Crystal; System; Functional; Remark; Result
Si(111)/NiSi2(111) heterointerface of type B with S atoms occupying Si sites; 1.95×10¹⁴ per cm²; r2SCAN; "a lone dopant may differ; an idealized interface; this method failed its lab check"; "Schottky barrier height for electrons 0.32 eV; Φ_Bp 0.46 eV"
R-3m YOF(0001) on Fddd Ag2SO4(001); -; r²SCAN+rVV10 with HSE06 band edges; -; "valence band lineup (YOF measured from Ag2SO4) -0.63 eV; conduction band lineup (YOF measured from Ag2SO4) 2.87 eV"
P-3m1 PtTe2(0001) on R-3c Ti2O3(0001); -; r²SCAN+rVV10; -; shortest film–substrate distance 2.65 angstrom
AlP/In0.0625Al0.8125Ga0.125P on AlP(001); -; HSE06 + spin-orbit coupling; -; "conduction band lineup (In0.0625Al0.8125Ga0.125P measured from AlP) 0.096 eV; valence band lineup (AlP measured from In0.0625Al0.8125Ga0.125P) -0.136 eV; theoretical E_g(AlP) 2.250 eV; theoretical E_g(In0.0625Al0.8125Ga0.125P) 2.210 eV"